{"compound": "the reactant complex of the gas-phase abstraction Rh(EtCp)(chd) + Br → Rh(cyclo[C(CHCH3)CHCHCHCH])(chd) + HBr", "system": "doublet; chd: 1,3-cyclohexadiene", "method": "ωB97M-V//ωB97X-D3(BJ)", "remark": "not checked against measurements", "enthalpy at 298 K with respect to the infinitely separated reactants [kJ/mol]": -98.0}
{"compound": "the product complex of the gas-phase protolysis InCl2F + HCl → InCl3 + HF", "system": "singlet", "method": "r2SCAN-D4//ωB97X-D3(BJ)", "remark": "not checked against measurements", "enthalpy at 298 K with respect to the infinitely separated reactants [kJ/mol]": -94.8}
{"compound": "intermediate of the gas-phase protolysis Ti(N(CH3)2)2Cl2 + N2H4 → Ti(N(CH3)2)2(NH2NH)Cl + HCl", "system": "singlet, whose only reacting bonds are the old H-N and the new Ti-N", "method": "r2SCAN-D4//ωB97X-D3(BJ)", "remark": "not checked against measurements", "enthalpy at 298 K with respect to the infinitely separated reactants [kJ/mol]": -11.3}
{"compound": "prereaction complex for the ligand exchange AlH2F(g) + BH3(g) → AlH3(g) + BH2F(g)", "system": "singlet", "method": "PBE0-D3(BJ)//ωB97X-D3(BJ)", "remark": "not checked against measurements", "enthalpy at 298 K with respect to the infinitely separated reactants [kJ/mol]": -176.8}
{"compound": "post-reaction complex of the gas-phase protolysis Pt(OH)F5 + H2O → Pt(OH)2F4 + HF", "system": "triplet", "method": "r2SCAN-D4//ωB97X-D3(BJ)", "remark": "not checked against measurements; strong spin-orbit coupling is left out", "enthalpy at 298 K with respect to the infinitely separated reactants [kJ/mol]": -54.5}
{"compound": "intermediate of the gas-phase ligand exchange NiCp(NO) + Al(CH3)3 → Ni(CH3)(NO) + Al(CH3)2Cp", "system": "singlet, with both the old and the new bonds", "method": "PBE0-D3(BJ)//ωB97X-D3(BJ)", "remark": "not checked against measurements; spin-contaminated", "enthalpy at 298 K with respect to the infinitely separated reactants [kJ/mol]": 5.6}
{"compound": "pre-reaction adduct in the vapor-phase ligand substitution MoI4 + SiH3N(CH3)2 → Mo(N(CH3)2)I3 + SiH3I", "system": "triplet", "method": "r2SCAN-D4//ωB97X-D3(BJ)", "remark": "not checked against measurements", "enthalpy at 298 K with respect to the infinitely separated reactants [kJ/mol]": -32.7}
{"compound": "reactant complex of the gas-phase protolysis NiCp2 + PH3 → Ni(PH2)Cp + CpH", "system": "triplet", "method": "r2SCAN-D4//ωB97X-D3(BJ)", "remark": "not checked against measurements", "enthalpy at 298 K with respect to the infinitely separated reactants [kJ/mol]": -3.5}
{"compound": "an intermediate of the gas-phase ligand exchange TiHCpCl2 + BH3 → TiH2CpCl + BH2Cl", "system": "singlet, with both the old and the new bonds", "method": "PBE0-D3(BJ)//ωB97X-D3(BJ)", "remark": "not checked against measurements", "enthalpy at 298 K with respect to the infinitely separated reactants [kJ/mol]": -102.9}
{"compound": "product complex of the gas-phase silylation TaH3Cp2 + SiH4 → TaH3(SiH3)Cp + CpH", "system": "singlet", "method": "PW6B95-D3(BJ)//ωB97X-D3(BJ)", "remark": "not checked against measurements", "enthalpy at 298 K with respect to the infinitely separated reactants [kJ/mol]": 54.7}
{"compound": "prereaction complex for the ligand exchange ScH2Br(g) + SiH4(g) → ScH3(g) + SiH3Br(g)", "system": "singlet", "method": "ωB97M-V//ωB97X-D3(BJ)", "remark": "not checked against measurements", "enthalpy at 298 K with respect to the infinitely separated reactants [kJ/mol]": -31.9}
{"compound": "product complex (PC) of the gas-phase protolysis reaction Sb(N(CH3)2)3 + N2H4 → Sb(N(CH3)2)2(NH2NH) + HN(CH3)2", "system": "singlet", "method": "PBE0-D3(BJ)//ωB97X-D3(BJ)", "remark": "not checked against measurements", "enthalpy at 298 K with respect to the infinitely separated reactants [kJ/mol]": -26.5}